DFT results

Formula; Space group; System; Functional; Remark; Result
Al2Mg2Te4Se; #164; +1% uniaxial strain along [1-100]; vdW-DF; -; "energy difference ΔE with respect to the unstrained lattice 0.607 meV per atom; longitudinal stress in uniaxial tension (+) or compression (−) 0.611 GPa"
CsTlO2; R-3m; -2.25% biaxial strain in the (0001) plane, other dimensions held; r²SCAN+D3(BJ)-ATM; -; "energy difference ΔE with respect to the unstrained lattice 12.98 meV per atom; average in-plane normal stress (+ tensile, − compressive) -5.372 GPa"
SnWO4; #52; +0.5% biaxial strain in the (001) plane; DFT (r2SCAN); -; "energy difference ΔE with respect to the unstrained lattice 0.343 meV per atom; average in-plane normal stress (+ tensile, − compressive) 0.804 GPa"
Sn2CdPbSe4; #12; +1.5% biaxial strain in the (010) plane; PET-OMat-S (machine-learned potential); -; "energy difference ΔE with respect to the unstrained lattice 2.542 meV per atom; average in-plane normal stress (+ tensile, − compressive) 0.984 GPa"
MgCu2GeTe4; I-42m; +4.5% biaxial strain in the (001) plane; DFT-PBEsol; -; "energy difference ΔE with respect to the unstrained lattice 18.51 meV per atom; average in-plane normal stress (+ tensile, − compressive) 2.279 GPa"
NbAu5; Cmmm; -2.4% uniaxial strain along [001]; MACE-MPA-0 (machine-learned potential); doubtful: it relaxed to a cell whose proportions differ from the given one's by over 8%; "energy difference ΔE with respect to the unstrained lattice 1.834 meV per atom; longitudinal stress in uniaxial tension (+) or compression (−) -1.295 GPa"
Al2GaBN4; #121; -1% biaxial strain in the (001) plane; DFT (r2SCAN); -; "energy difference ΔE with respect to the unstrained lattice 2.402 meV per atom; average in-plane normal stress (+ tensile, − compressive) -3.937 GPa"
Rb2Zn2OSe2; C2/m; -2% uniaxial strain along [100]; PET-OMat-S+D3(BJ) (machine-learned potential); -; "energy difference ΔE with respect to the unstrained lattice 2.512 meV per atom; longitudinal stress in uniaxial tension (+) or compression (−) -1.706 GPa"
Cd4ZnSeTe4; I-4m2; -2.25% biaxial strain in the (001) plane; DFT (LDA); -; "energy difference ΔE with respect to the unstrained lattice 4.764 meV per atom; average in-plane normal stress (+ tensile, − compressive) -1.113 GPa"
K3In2Br5; I4/mmm; +3.38% shear strain between [110] and [001]; CAM-B3LYP; -; "energy difference ΔE with respect to the unstrained lattice 0.632 meV per atom; shear stress component 0.158 GPa"
Al4NAs3; #38; +0.5% biaxial strain in the (001) plane; DFT (r2SCAN); -; "energy difference ΔE with respect to the unstrained lattice 0.356 meV per atom; average in-plane normal stress (+ tensile, − compressive) 0.591 GPa"
V2Ru3Zn; P4/mmm; -2.4% uniaxial strain along [001]; hybrid DFT (HSE06); -; "energy difference ΔE with respect to the unstrained lattice 7.273 meV per atom; longitudinal stress in uniaxial tension (+) or compression (−) -7.301 GPa"
In5As4Sb; #160; +0.75% uniaxial strain along [11-20]; DFT-PBEsol; -; "energy difference ΔE with respect to the unstrained lattice 0.247 meV per atom; longitudinal stress in uniaxial tension (+) or compression (−) 0.427 GPa"
CdZn3S3Te; Cm; +1.5% uniaxial strain along [100]; WC; -; "energy difference ΔE with respect to the unstrained lattice 0.963 meV per atom; longitudinal stress in uniaxial tension (+) or compression (−) 0.910 GPa"
Pd5Ag3; Cmmm; -0.8% uniaxial strain along [010]; EAM (force field); -; "energy difference ΔE with respect to the unstrained lattice 0.198 meV per atom; longitudinal stress in uniaxial tension (+) or compression (−) -0.513 GPa"
dreyerite (VBiO4); -; +4.5% uniaxial strain along [001]; PET-OMAD-S (machine-learned potential); -; "energy difference ΔE with respect to the unstrained lattice 16.18 meV per atom; longitudinal stress in uniaxial tension (+) or compression (−) 7.675 GPa"
AgCuZnGeTe4; I-4; +1.5% biaxial strain in the (001) plane, other dimensions held; hybrid DFT (HSE06); -; "energy difference ΔE with respect to the unstrained lattice 4.051 meV per atom; average in-plane normal stress (+ tensile, − compressive) 1.442 GPa"
antiferrodistortive TiSrO3; -; +1.2% shear strain between [110] and [001]; DFT (r2SCAN); -; "energy difference ΔE with respect to the unstrained lattice 0.547 meV per atom; shear stress component 1.298 GPa"
Li3Sb; Fm-3m; +3.6% shear strain between [110] and [001]; SevenNet-0 (machine-learned potential); -; "energy difference ΔE with respect to the unstrained lattice 2.022 meV per atom; shear stress component 1.023 GPa"
MgCd3S4; P-43m; -2.4% biaxial strain in the (001) plane; PET-OMat-S (machine-learned potential); -; "energy difference ΔE with respect to the unstrained lattice 4.883 meV per atom; average in-plane normal stress (+ tensile, − compressive) -1.287 GPa"
In2GaAlP4; Cm; -3.6% biaxial strain in the (100) plane, other dimensions held; DFT (r2SCAN); -; "energy difference ΔE with respect to the unstrained lattice 37.64 meV per atom; average in-plane normal stress (+ tensile, − compressive) -7.851 GPa"
B3N2P; I-4m2; +3% uniaxial strain along [100]; AM05; -; "energy difference ΔE with respect to the unstrained lattice 11.37 meV per atom; longitudinal stress in uniaxial tension (+) or compression (−) 15.70 GPa"
CdAs2; #98; -1% biaxial strain in the (001) plane; PET-MAD-S 1.6 (machine-learned potential); -; "energy difference ΔE with respect to the unstrained lattice 1.001 meV per atom; average in-plane normal stress (+ tensile, − compressive) -0.626 GPa"
Al2Ga2Sr2TeS7; #8; +2.4% uniaxial strain along [100]; DFT-PBEsol; -; "energy difference ΔE with respect to the unstrained lattice 1.959 meV per atom; longitudinal stress in uniaxial tension (+) or compression (−) 1.071 GPa"
wurtz-stannite Cu2MgSiS4; -; +1% biaxial strain in the (001) plane; DFT (LDA); -; "energy difference ΔE with respect to the unstrained lattice 1.652 meV per atom; average in-plane normal stress (+ tensile, − compressive) 1.476 GPa"
fcc Au; -; -0.75% uniaxial strain along [111]; WC; doubtful: the k-mesh, or the interpolation on it, may be too coarse; "energy difference ΔE with respect to the unstrained lattice -0.130 meV per atom; longitudinal stress in uniaxial tension (+) or compression (−) -0.321 GPa"
BAlAs2; #25; +3% biaxial strain in the (001) plane; DFT-PBEsol; -; "energy difference ΔE with respect to the unstrained lattice 15.88 meV per atom; average in-plane normal stress (+ tensile, − compressive) 4.568 GPa"
stannite-type SnHgCu2Se4; -; +4.5% shear strain between [001] and [110]; PET-MAD-S 1.6+D3(BJ) (machine-learned potential); -; "energy difference ΔE with respect to the unstrained lattice 4.226 meV per atom; shear stress component 1.274 GPa"
In4NPAs2; #156; +3% biaxial strain in the (10-10) plane; GFN1-xTB (tight binding); -; "energy difference ΔE with respect to the unstrained lattice 12.02 meV per atom; average in-plane normal stress (+ tensile, − compressive) 2.552 GPa"
L12 Rh3Nb; -; -3% biaxial strain in the (111) plane, other dimensions held; DFT (r2SCAN); doubtful; energy difference ΔE with respect to the unstrained lattice 60.88 meV per atom
ScHgRbF6; #149; -2.4% uniaxial strain along [11-20]; vdW-DF-C09; -; "energy difference ΔE with respect to the unstrained lattice 0.736 meV per atom; longitudinal stress in uniaxial tension (+) or compression (−) -0.523 GPa"
zinc-blende HgTe; -; -4.5% biaxial strain in the (001) plane; MACE-MPA-0 (machine-learned potential); -; "energy difference ΔE with respect to the unstrained lattice 18.68 meV per atom; average in-plane normal stress (+ tensile, − compressive) -1.787 GPa"